Computed values

Ge₃Si₃N₈ in Pm, O dopant on a N site (site 4 of 8), x_O = 12.5% by DFT-PBEsol → lattice parameter a 7.892 Å, b-axis length 2.981 Å, lattice parameter c 8.234 Å, mean dopant–neighbour distance over the 3 closest atoms 1.946 Å, ΔV/V (per-atom volumes) 4.551 %